* BiSc6Te5(131) slab (C2/m, monoclinic): r2SCAN+rVV10 WF 3.22 eV
* Pt8Zn(211) slab (I4/mmm, tetragonal): DFT (r2SCAN) WF 5.15 eV
* anti-ThCr2Si2-type Er2BiO2(001) slab: DFT (r2SCAN) WF 5.35 eV
* Pa2Os6B(110) slab (Fm-3m, cubic): DFT (r2SCAN) WF 4.15 eV
* Hf2ZrPb(010) slab (Cmcm, orthorhombic): DFT (r2SCAN) WF 3.65 eV
* D03 Ta3W(110) slab: DFT (r2SCAN) WF 4.83 eV
* Pt3GaB(01-12) slab (R32, rhombohedral): DFT (r2SCAN) WF 5.04 eV
* Li3MgZn(100) slab (Cmcm, orthorhombic): DFT (r2SCAN) WF 3.23 eV
* Pd3C (R-3c), (11-23) surface: DFT (r2SCAN) WF 5.00 eV
* Sc2RuZn3 (R-3m), (02-21) surface: DFT (r2SCAN) WF 3.75 eV
* Sr4V4O11(010) slab (C2/m, monoclinic): DFT (r2SCAN) WF 3.16 eV
* Hf2Au(107) slab (I4/mmm, tetragonal): DFT (r2SCAN) WF 3.97 eV